HSE06 predicts that NaMnPd₂O₆ in C2/m has a maximum local magnetic moment of 3.35 Bohr magnetons, a magnetization of 0.35 T and a magnetic energy difference ΔE = E_other − E_FM (lowest-energy other order) of 0.0 meV per magnetic atom.
r²SCAN+rVV10 gives AuNO₃ in I4̄2m a computed E_gap of 1.84 eV.